{"formula": "orthorhombic Li2PbNiO4 (lithium lead nickel oxide)", "sg": "Imma", "xc": "r2SCAN+U", "sizes of spin moments (with spin-orbit coupling, Ni) [μB]": 1.70}
{"formula": "Hg3UTe2Cl6", "sg": "P21/c", "xc": "r2SCAN+rVV10", "sizes of spin moments (with spin-orbit coupling, U) [μB]": 1.76, "net spin moment (with spin-orbit coupling) [μB per formula unit]": 1.89}